{"formula": "Li₂TaNbO₆", "sg": "R3", "xc": "LDA", "remark": "doubtful: it includes the strain energy of another functional's geometry", "formation enthalpy [eV atom⁻¹]": -2.96}
{"formula": "HfZrB₂", "sg": "P4/mmm", "xc": "LAK", "formation enthalpy [eV atom⁻¹]": -0.38}